Computed values

When the reaction SiH2(NEt2)2 → SiH(NEt2)2* + H* (SiH2(NEt2)2 = bis(diethylamino)silane) on bare Cu(111) (1.48 nm² cell) is calculated with r²SCAN+rVV10, the Bader atomic charge of the Cu atom taking part in the reaction, at the transition state is -0.11 e, the Bader atomic charge of the Si atom taking part in the reaction, at the transition state is 2.37 e and the Bader atomic charge of the H atom taking part in the reaction, at the transition state is -0.29 e.